PBEsol, with HSE06's band energies gives scheelite-type BaMoO₄ (carriers: electrons) (remark: not converged) a weighted electron mobility, the mobility times the density-of-states mass to the power 3/2 of 17 cm²/(V s) and a momentum relaxation time of electrons of 3 fs.